Simulation summary

HSE06 hybrid DFT predicts that Sr incorporated on the La sublattice complexed with Y incorporated on the La sublattice (Sr(La)–Y(La)) in hexagonal lanthana (P-3m1, no. 164) (charge 0, spin 1/2, about C1 symmetry, nucleus: Sr with 7 O at 2.42 to 2.88 Å, part of the defect, 2.72 Å from the atom with the most spin) (remark: a lower, rearranged state exists; the isotropic part lacks core polarization) has a ⁸⁷Sr principal hyperfine coupling constant of smallest magnitude of 6.20 MHz, a ⁸⁷Sr principal hyperfine coupling constant of intermediate magnitude of 6.69 MHz and a ⁸⁷Sr hyperfine principal component Azz (largest in magnitude) of 7.68 MHz.